DFT results

We ran HSE on Cu₂SiSe₃ (P1) and found that its formation energy is -0.42 eV per atom.
We ran r²SCAN on MgCrN2 (R-3m) and found that its formation energy is -0.84 eV per atom.